Computed values

Compound, Space group, System, Theory, Remark, Isotropic hyperfine constant a(²⁵Mg) [MHz], Axial component b of the ²⁵Mg hyperfine tensor (A∥ = A_iso + 2b) [MHz]
MgO, Fm-3m, "Cr on Mg's site, charge 0, spin 2, about D4h symmetry, nucleus: Mg with 6 O at 2.05 to 2.11 Å, 4.23 Å from the atom with the most spin, mean of 4 alike", DD-PBE0 on HSE06 geometries, the isotropic part lacks core polarization, -0.43, -0.08
beta-Ga2O3, -, "magnesium-aluminum pair (Mg_{Ga}–Al_{Ga}), charge +1, spin 1, on the Ga site with 6 O at a mean 2.00 Å and the Ga site with 6 O at a mean 2.00 Å, about C1 symmetry, nucleus: Mg with 6 O at 1.96 to 2.16 Å, part of the defect, 2.14 Å from the atom with the most spin", DD-PBE0 on HSE06 geometries, the isotropic part lacks core polarization, 1.91, 0.14